Simulation summary

At the HSE06 level, N replacing O, plus added H, near the interface of an amorphous Al2O3 layer on amorphous In3GaZn2O8 (0.1 Å into the a-In3GaZn2O8 from interface 1) (remark: one site in one model; includes a wider rearrangement of the stack; its depth differs with its charge; not checked against measurements) shows an energy gain on capture of a free H atom (positive if bound) without change of the charge state +2 of 3.47 eV. At the HISS level, a Si dangling bond (backed by two Si and one Ge) with added H near the interface of SiO2 on Si0.5Ge0.5(001) strained to Si (0.8 Å into the Si0.5Ge0.5 from interface 2) (remark: one site in one model; a lower structure may be missing; the same calculation in HSE06 missed its lab check) shows an energy gain on capture of a free H atom (positive if bound) without change of the charge state 0 of 3.45 eV, a binding energy relative to an isolated H atom (positive if bound) with the Fermi level at the valence band maximum of Si0.5Ge0.5 of 3.45 eV, a binding energy with respect to free atomic hydrogen for a mid-gap Fermi level in Si0.5Ge0.5 (positive means favourable) of 3.45 eV and a binding energy relative to an isolated H atom with the Fermi level at the conduction band minimum of Si0.5Ge0.5 (positive = bound) of 3.18 eV.